DFT results

L12 Ag₃Au, neutral Nᵢ center, supercell size: 32 atoms / DFT-PBE (remark: doubtful) / near-Fermi-level density of states (DOS, window half-width ≈ 0.4 eV): 0.319 states/eV per atom
monoclinic Zn₂Al₅ [C2/m] / PBE+D3 / near-Fermi-level density of states (DOS, window half-width ≈ 0.4 eV): 0.355 states/eV per atom
monoclinic NbTe2 [C2/m], In substituting for Nb (site 1 of 2), 1 in 9 / PBE+D3(BJ) / near-Fermi-level density of states (DOS, window half-width ≈ 0.4 eV): 0.458 states/eV per atom
rhombohedral HfNbCN [R3m], neutral v_Hf center, supercell size: 28 atoms / DFT (LDA) / near-Fermi-level density of states (DOS, window half-width ≈ 0.4 eV): 0.259 states/eV per atom
hexagonal BaVSe₃ / r2SCAN+rVV10 / near-Fermi-level density of states (DOS, window half-width ≈ 0.4 eV): 0.547 states/eV per atom / spin polarization P close to the Fermi level: 72.62 % / maximum local spin moment: 1.548 Bohr magnetons
hexagonal BiCu [P6₃/mmc], neutral Bi_Cu center, supercell size: 32 atoms / r2SCAN+rVV10 / near-Fermi-level density of states (DOS, window half-width ≈ 0.4 eV): 0.420 states/eV per atom
Pt5Au3 [I4/mmm], Ag substituting for Au (next to 4 Au and 8 Pt), 1 in 12 / LDA (VWN) / near-Fermi-level density of states (DOS, window half-width ≈ 0.4 eV): 0.934 states/eV per atom
PtTe2 [P-3m1], Sb substituting for Te, 5.56% Sb / PBE+D3(BJ) / near-Fermi-level density of states (DOS, window half-width ≈ 0.4 eV): 0.360 states/eV per atom
monoclinic ordered BiSb₀.₅As₁.₅ [Cm] / rev-vdW-DF2 / near-Fermi-level density of states (DOS, window half-width ≈ 0.4 eV): 0.205 states/eV per atom
orthorhombic TiMoSi₂ [Pmn2₁], neutral v_Si center (next to 3 Mo, 2 Si and 4 Ti), supercell size: 32 atoms / DFT-PBE / near-Fermi-level density of states (DOS, window half-width ≈ 0.4 eV): 0.654 states/eV per atom
trigonal CSi₃ [P3m1], P_C center (site 1 of 2), 1/8 substitution / DFT-PBE / near-Fermi-level density of states (DOS, window half-width ≈ 0.4 eV): 0.172 states/eV per atom
trigonal TiSSe [P3m1] / DFT (LDA) / near-Fermi-level density of states (DOS, window half-width ≈ 0.4 eV): 0.305 states/eV per atom